Computed values

* Sn₅Ga₃Ba₂ [C222], substitutional lead on the tin site (site 1 of 4), site fraction 1/15: PBEsol length of lattice vector a 7.317 Å, length of lattice vector b 7.379 Å, c 10.41 Å, mean dopant–neighbour distance over the 4 closest atoms 2.867 Å, ΔV/V (per-atom volumes) 0.595 %
* Rh₅IrMo₂ [Amm2]: r2SCAN length of lattice vector a 4.346 Å, length of lattice vector b 5.460 Å, c 9.482 Å
* Zn₄SrSi₃ [P4/mmm]: r2SCAN length of lattice vector a 4.330 Å, c 7.713 Å
* AgAlO2 [Pna21], Ga substituting for Ag, 12.5% Ga: PBEsol length of lattice vector a 5.473 Å, length of lattice vector b 6.961 Å, c 5.259 Å, mean dopant–neighbour distance over the 4 closest atoms 2.281 Å, ΔV/V (per-atom volumes) -0.521 %